Computed values

Within HSE06 ΔSCF on r²SCAN+rVV10 geometries, an In atom (bonded to 3 C, and to O of the surface) of intact adsorbed InEt3 on am-InGaZnO4 with a surface OH concentration of 6.9 per nm² (coverage 0.86 per nm²) (remark: not checked against measurements; one small patch, and a learned potential made the glass; the surface is metastable, as it has a lower form) is found to have a core-level In 3d5/2 binding-energy shift (relative to In bonded to 3 C in gaseous InEt3) of -1.73 eV.